First-principles data

formula  space group  system  functional  result
beta-zirconium nitride iodide  -  atomically thin sheet, 2L  optB88-vdW  hole conductivity effective mass (directional harmonic mean) 0.520 m_0
In2GaAl2As5  Cm  (010) surface, 4.1 Å film  DFT-PBEsol  electron affinity 3.72 eV